DFT results

Crystal; Space group; Theory; Result; experiment
cobalt phosphosulfide (CoPS); P2₁/c; HSE06; calculated band gap 1.31 eV; CoPS (pyrite-type derivative, tetragonal): band gap = 0.4 eV (298 K)
SmAgGe; Cmc2₁; PET-OMat-S (machine-learned potential); atomic volume 22.4 Å^3/atom; -
Sn₂S₃Te; P3m1; rev-vdW-DF2; density of electronic states g(E) within roughly 0.2 eV on either side of the Fermi level 0.262 states/eV per atom; -
Zn₂SnPbAs₂Sb₂; Ama2; PBEsol; atomic volume 28.6 Å^3/atom; -